First-principles data

crystal	system	method	remark	result
aqueous-phase reaction of OH⁻ and N(CH3)4⁺ with the silicon cluster model Si(SiH3)3-SiH3 that breaks the Si–Si bond	with 3 extra water molecules treated explicitly, 1 mol L⁻¹ preassembled etchant, via an associative pathway	LC-ωPBE-D3(BJ)/SMD//B3LYP-D4	this method missed its lab check	Gibbs energy of the reactant complex relative to the separated reactants (25 °C) 28.3 kJ/mol; Gibbs energy of the first transition state relative to the separated reactants (Si-O forms, 25 °C) 58.2 kJ/mol; Gibbs energy of the first intermediate relative to the separated reactants (adduct, 25 °C) 53.1 kJ/mol; Gibbs energy of the second transition state relative to the separated reactants (Si-Si breaks, 25 °C) 77.9 kJ/mol; Gibbs energy of the second intermediate relative to the separated reactants (with the bond broken and a new group on the center, 25 °C) 65.3 kJ/mol; Gibbs energy of the third transition state relative to the separated reactants (H transfer, 25 °C) 64.0 kJ/mol
Cd–Te bond oxidation in Cd(OH)(H2O)2-TeH (CdTe cluster model) by aqueous H2O2	reactants plus 3 explicit H2O, etchant conc. 1 M, multistep oxidative route	PBE0-D3(BJ)/SMD//B3LYP-D4	this method missed its lab check; a structure keeps a stray imaginary mode; includes the metal's uptake of water; the metal may hold too few waters	Gibbs energy of the reactant complex relative to the separated reactants (25 °C) -7.8 kJ/mol; Gibbs energy of the first transition state relative to the separated reactants (Te-O forms, O-O breaks and H transfer, 25 °C) 63.5 kJ/mol; Gibbs energy of the first intermediate relative to the separated reactants (with the bond whole and no new group other than water on the metal after the oxidant has split, 25 °C) -172.6 kJ/mol; Gibbs energy of the second transition state relative to the separated reactants (H transfer, 25 °C) -176.2 kJ/mol; Gibbs energy of the second intermediate relative to the separated reactants (with the bond whole and no new group other than water on the metal after the oxidant has split, 25 °C) -174.4 kJ/mol; Gibbs energy of the third transition state relative to the separated reactants (Cd-O forms, 25 °C) -157.2 kJ/mol